{"formula": "dissociative electron attachment to gas-phase CoBr2 yielding CoBr⁻ + Br", "xc": "ωB97M-V//ωB97X-D3(BJ)", "remark": "not checked against measurements; a ground state's spin is unsure", "thermochemical threshold energy at 0 K [eV]": 2.07}
{"formula": "gas-phase dissociative electron attachment e⁻ + Zn(allyl)2 → Zn(allyl) + allyl⁻", "xc": "B2GP-PLYP-D3(BJ)//ωB97X-D3(BJ)", "remark": "not checked against measurements", "thermochemical threshold energy at 0 K [eV]": 1.86}
{"formula": "gas-phase EI fragmentation pathway Mn(OH)(CO)3 + e⁻ → [Mn(CO)3]⁺ + OH + 2e⁻", "xc": "ωB97M-V//ωB97X-D3(BJ)", "remark": "not checked against measurements", "thermochemical threshold energy at 0 K [eV]": 10.42}
{"formula": "gas-phase dissociative electron attachment e⁻ + SiMe(OEt) → Si(OEt) + CH3⁻", "xc": "PBE0-D3(BJ)//ωB97X-D3(BJ)", "remark": "not checked against measurements", "thermochemical threshold energy at 0 K [eV]": 3.13}